Computed values

When the ligand transfer F* + BBr3 → Br* + BFBr2, which hands Br to a top Si atom (originally bonded to 3 O and 1 F) on amorphous SiO2 with 4.1 F per nm² (1.45 nm² cell) is calculated with HSE06-D3(BJ)//r2SCAN+rVV10 (remark: not checked against measurements; one patch of a glass that a learned potential made; the surface is metastable, as it has a lower form), the adsorption energy of the reactant in the initial state, negative when bound is -0.65 eV, the E_rxn, isolated reactants to isolated products is -0.09 eV, the energy of the adsorbed product state with respect to the separated reactants is -0.51 eV and the product desorption energy is 0.42 eV.